DFT results

Formula & System & Theory & Remark & Shortest bond length Mg-O [Å] & Longest bond length Mg-O [Å] & Bond length Mg-O (to the adsorbate) [Å] \\
\hline
bare, unpassivated (100) MgO & surface Mg atom (bonded to 4 O, and to O of the adsorbate; level with the adsorbate-free surface's top heavy atom; one of 3 alike) beside intact adsorbed Mo(CO)6, 0.71 nm⁻² coverage & r2SCAN+rVV10 & a bond of the surface opens & 2.00 & 2.08 & 2.26 \\